Simulation summary

At the r2SCAN meta-GGA level, NaAl3 (space group Cmcm) shows a density of 2.12 g/cm³, a cohesive energy of 2.90 eV/atom and a states at Fermi level of 0.322 per eV per atom. At the r2SCAN meta-GGA level, CsIrGa₄Sb₂ (space group P4/mmm, #123) shows an energy of formation of -0.39 eV per atom.